Simulation summary

alpha-aluminium oxide in R-3c, no. 167, nitrogen interstitial, spin magnetic moments of 2 and 1 μB in charge states +1 and 0, respectively by DD-r²SCAN (remark: the same atoms are lower as another defect; one vibration describes it poorly; such values missed their lab check) → S_HR in charge state +1, from the geometry of charge state 0 24, ħΩ (charge +1, +1/0 configuration coordinate) 62 meV, S_HR in charge state 0, from the geometry of charge state +1 30, ħΩ (charge 0, +1/0 configuration coordinate) 73 meV, PL FWHM (0 K, hole capture, initial charge 0) 0.65 eV
alpha-quartz germanium oxide in P3_121, no. 152, vacancy on the germanium sublattice, total magnetic moment 0 μB for q = 0 and 1 μB for q = -1, metastable configuration at q = 0 by HISS (remark: a lower electronic state was found; it has rearranged away from the named sites; one charge is never the lowest (negative U); one vibration describes it poorly; from an extrapolated curve; such values missed their lab check) → S_HR in charge state -1, from the geometry of charge state 0 100
beta-trisilicon tetranitride, phosphorus-for-silicon substitution neighboring the oxygen interstitial, total magnetic moment 0 μB for q = +1 and 1 μB for q = 0, metastable configuration at q = +1 by DFT (r2SCAN) (remark: it has rearranged away from the named sites; the pair isn't bound at some charges; one vibration describes it poorly; one charge would lose its carrier to a band; from an extrapolated curve; such values missed their lab check) → S_HR in charge state +1, from the geometry of charge state 0 15
rock-salt magnesium monoxide, hydrogen interstitial, spin magnetic moments of 0 and 1 μB in charge states +1 and 0, respectively by hybrid DFT (HSE06) (remark: one charge is never the lowest (negative U); one vibration describes it poorly; such values missed their lab check) → S_HR in charge state +1, from the geometry of charge state 0 21, ħΩ (charge +1, +1/0 configuration coordinate) 210 meV, ħΩ (charge 0, +1/0 configuration coordinate) 66 meV, PL FWHM (0 K, hole capture, initial charge 0) 0.65 eV
hafnium zirconate in Pc, no. 7, nitrogen interstitial, spin magnetic moments of 0 and 1 μB in charge states +1 and 0, respectively by DFT (r2SCAN) (remark: one vibration describes it poorly; such values missed their lab check) → S_HR in charge state +1, from the geometry of charge state 0 23, ħΩ (charge +1, +1/0 configuration coordinate) 54 meV, ħΩ (charge 0, +1/0 configuration coordinate) 33 meV
indium gallium zinc oxide in P2/m, no. 10, lithium-for-zinc substitution neighboring a lithium-for-zinc substitution, ordered cations, spin moment of 0 μB in the 0 charge state and 1 μB in the -1 charge state, with the -1 state in a metastable geometry by DFT (r2SCAN) (remark: one vibration describes it poorly; less sure for a partly filled level; one charge would lose its carrier to a band; from an extrapolated curve; such values missed their lab check) → S_HR in charge state 0, from the geometry of charge state -1 29, S_HR in charge state -1, from the geometry of charge state 0 94
HfSiO4 in I41/amd, N on O's site, net spin 0 μB at charge +1 and 1 μB at charge 0 by DFT (r2SCAN) (remark: one charge is never the lowest (negative U); the same atoms are lower as another defect; the spin is unsure; a lower electronic state was found; one vibration describes it poorly; such values missed their lab check) → S_HR in charge state +1, from the geometry of charge state 0 18, ħΩ (charge +1, +1/0 configuration coordinate) 62 meV, S_HR in charge state 0, from the geometry of charge state +1 130, ħΩ (charge 0, +1/0 configuration coordinate) 35 meV
zinc-blende ZnS in F-43m, no. 216, phosphorus-for-sulfur substitution, spin magnetic moments of 0 and 1 μB in charge states +1 and 0, respectively by DD-r²SCAN (remark: a lower electronic state was found; one vibration describes it poorly; such values missed their lab check) → S_HR in charge state +1, from the geometry of charge state 0 24, ħΩ (charge +1, +1/0 configuration coordinate) 31 meV, S_HR in charge state 0, from the geometry of charge state +1 110, ħΩ (charge 0, +1/0 configuration coordinate) 26 meV
monoclinic hafnium dioxide, barium-for-hafnium substitution neighboring a vacancy on the oxygen sublattice, 3-fold Hf-coordinated O site, mean distance 2.08 Å, total magnetic moment 0 μB for q = +2 and 1 μB for q = +1 by DD-r²SCAN (remark: one charge is never the lowest (negative U); one vibration describes it poorly; from an extrapolated curve; such values missed their lab check) → S_HR in charge state +2, from the geometry of charge state +1 51
carbon in Fd-3m, no. 227, boron on a lattice site neighboring the hydrogen interstitial, spin magnetic moments of 0 and 1 μB in charge states 0 and -1, respectively by hybrid DFT (HSE06) (remark: the pair isn't bound at some charges; one vibration describes it poorly; such values missed their lab check) → S_HR in charge state 0, from the geometry of charge state -1 9.8, ħΩ (charge 0, 0/-1 configuration coordinate) 165 meV, ħΩ (charge -1, 0/-1 configuration coordinate) 140 meV
tetragonal rutile tin(IV) oxide, sulfur-for-oxygen substitution, total magnetic moment 0 μB for q = +6 and 1 μB for q = +5, metastable configuration at q = +5 by hybrid DFT (HSE06) (remark: it has rearranged away from the named sites; one charge is never the lowest (negative U); the same atoms are lower as another defect; an unsure charge correction; one vibration describes it poorly; such values missed their lab check) → S_HR in charge state +6, from the geometry of charge state +5 47, ħΩ (charge +6, +6/+5 configuration coordinate) 58 meV, ħΩ (charge +5, +6/+5 configuration coordinate) 24 meV
beta-gallia in C2/m, no. 12, nitrogen-for-oxygen substitution neighboring a vacancy on the gallium sublattice, 4 O around the Ga site (mean 1.84 Å) and 3 Ga around the O site (mean 1.87 Å), M = 1 μ_B for charge +1, 2 μ_B for charge 0, charge +1 in its metastable form by DFT (r2SCAN) (remark: it has rearranged away from the named sites; the same atoms are lower as another defect; one charge is never the lowest (negative U); one vibration describes it poorly; from an extrapolated curve; such values missed their lab check) → S_HR in charge state 0, from the geometry of charge state +1 76
wurtzite gallium mononitride, fluorine-for-nitrogen substitution neighboring a scandium-for-gallium substitution, spin magnetic moments of 0 and 1 μB in charge states +2 and +1, respectively by DFT (r2SCAN) (remark: one charge is never the lowest (negative U); one vibration describes it poorly; such values missed their lab check) → S_HR in charge state +2, from the geometry of charge state +1 46, ħΩ (charge +2, +2/+1 configuration coordinate) 29 meV, ħΩ (charge +1, +2/+1 configuration coordinate) 29 meV, PL FWHM (0 K, hole capture, initial charge +1) 0.47 eV
diamond-cubic germanium in Fd-3m, no. 227, aluminum on a lattice site neighboring sulfur on a lattice site, spin magnetic moments of 1 and 0 μB in charge states 0 and -1, respectively by DD-r²SCAN (remark: it has rearranged away from the named sites; one vibration describes it poorly; from an extrapolated curve; such values missed their lab check) → S_HR in charge state 0, from the geometry of charge state -1 49
h-BN in P63/mmc, B on N's site, net spin 1 μB at charge +1 and 0 μB at charge 0 by DD-r²SCAN (remark: one vibration describes it poorly; such values missed their lab check) → S_HR in charge state +1, from the geometry of charge state 0 20, ħΩ (charge +1, +1/0 configuration coordinate) 30 meV, S_HR in charge state 0, from the geometry of charge state +1 93, ħΩ (charge 0, +1/0 configuration coordinate) 16 meV, emission linewidth at 0 K for electron capture by the +1 charge state 0.39 eV
quartz (silicon(IV) oxide) in P3_221, no. 154, vacancy on the silicon sublattice neighboring the hydrogen interstitial, spin magnetic moments of 0 and 1 μB in charge states -1 and -2, respectively by DD-r²SCAN (remark: a lower electronic state was found; one charge is never the lowest (negative U); one vibration describes it poorly; such values missed their lab check) → S_HR in charge state -1, from the geometry of charge state -2 75, ħΩ (charge -1, -1/-2 configuration coordinate) 50 meV, S_HR in charge state -2, from the geometry of charge state -1 160, ħΩ (charge -2, -1/-2 configuration coordinate) 32 meV
zinc-blende indium monophosphide, interstitial phosphorus, spin magnetic moments of 0 and 1 μB in charge states +1 and 0, respectively by DD-r²SCAN (remark: a lower electronic state was found; one vibration describes it poorly; such values missed their lab check) → S_HR in charge state +1, from the geometry of charge state 0 55, ħΩ (charge +1, +1/0 configuration coordinate) 14 meV, ħΩ (charge 0, +1/0 configuration coordinate) 13 meV